Calculated properties

Cl at the Σ11 (113)[1-10] symmetric tilt grain boundary in fcc Rh, most stable site, one solute atom per 0.84 nm² by r2SCAN => solute-to-nearest-Rh distance for the Cl solute 2.35 Å, Bader charge of the chlorine solute -0.41 e, Voronoi volume of the Cl solute 14.9 Å^3